Computed values

With diffusion Monte Carlo on cohesion (with LDA's fixed nodes, against r²SCAN+rVV10), we obtain for rocksalt strontium monotelluride a diffusion Monte Carlo correction to the cohesive energy of -0.15 eV per atom.